Computed values

K3CeSb2O6 (P-3m1); r2SCAN+U; sizes of spin moments (with spin-orbit coupling, Ce) 0.93 μB; net spin moment (with spin-orbit coupling) 0.99 μB per formula unit
Tl2TcI4Br2 (C2/m); r2SCAN+rVV10; sizes of spin moments (with spin-orbit coupling, Tc) 2.13 μB
Cs3Mo2I9 (cesium molybdenum iodide) (P63/mmc, no. 194); r2SCAN+U+rVV10; sizes of spin moments (with spin-orbit coupling, Mo) 2.48 μB
Ca2PaH8 (calcium protactinium hydride) (Immm, no. 71); r2SCAN; sizes of spin moments (with spin-orbit coupling, Pa) 0.57 μB; net spin moment (with spin-orbit coupling) 0.91 μB per formula unit
CsNp2S5 (cesium neptunium sulfide) (Immm, no. 71); r2SCAN+rVV10; sizes of spin moments (with spin-orbit coupling, Np) 2.59 μB; net spin moment (with spin-orbit coupling) 4.77 μB per formula unit
Rb2NaNpF6 (rubidium sodium neptunium fluoride) (P-1, no. 2); r2SCAN; sizes of spin moments (with spin-orbit coupling, Np) 3.29 μB; net spin moment (with spin-orbit coupling) 3.88 μB per formula unit
Cs2OsBr5Cl (I4mm, no. 107); r2SCAN+rVV10; sizes of spin moments (with spin-orbit coupling, Os) 1.05 μB
Cs3Ac2US6 (cesium actinium uranium sulfide) (C2/m, no. 12); r2SCAN+rVV10; sizes of spin moments (with spin-orbit coupling, U) 2.48 μB
Li3RhPa2Se6 (lithium rhodium protactinium selenide) (C2/m, no. 12); r2SCAN; sizes of spin moments (with spin-orbit coupling, Rh) 0.17 μB; sizes of spin moments (with spin-orbit coupling, Pa) 0.65 μB; net spin moment (with spin-orbit coupling) 1.86 μB per formula unit
Fe2RhPt2 intermetallic (C2/m, no. 12); r2SCAN; sizes of spin moments (with spin-orbit coupling, Fe) 3.33 μB; sizes of spin moments (with spin-orbit coupling, Rh) 0.81 μB; sizes of spin moments (with spin-orbit coupling, Pt) 0.41 μB; net spin moment (with spin-orbit coupling) 8.00 μB per formula unit
Rb2Cd2PuTe4 (rubidium cadmium plutonium telluride) (C2/m, no. 12); r2SCAN+rVV10; sizes of spin moments (with spin-orbit coupling, Pu) 5.21 μB
TlPuSe4 (thallium plutonium selenide) (P4/nbm, no. 125); r2SCAN+rVV10; sizes of spin moments (with spin-orbit coupling, Pu) 4.62 μB
Ta2VRh5 (Pbam); r2SCAN; sizes of spin moments (with spin-orbit coupling, V) 1.37 μB
TaV2Ga intermetallic (P4/mmm, no. 123); r2SCAN; sizes of spin moments (with spin-orbit coupling, V) 1.79 μB
CmWN3 (Ama2, no. 40); r2SCAN; sizes of spin moments (with spin-orbit coupling, Cm) 6.16 μB
MnAuTe2 (manganese gold telluride) (P21/m, no. 11); r2SCAN+rVV10; sizes of spin moments (with spin-orbit coupling, Mn) 4.03 μB